Computed values

r2SCAN shifted to the HSE06 gap gives Sr2IrNbO6 [P21/m] a computed onset energy in excess of the band gap Eg of 0.72 eV, a direct optical absorption onset E_onset at 10 μm⁻¹ of 3.10 eV, a direct absorption coefficient at 589 nm of 0.21 per μm and a maximum theoretical PV efficiency for a 0.5-micrometer-thick absorber (direct absorption only) of 9.2 %.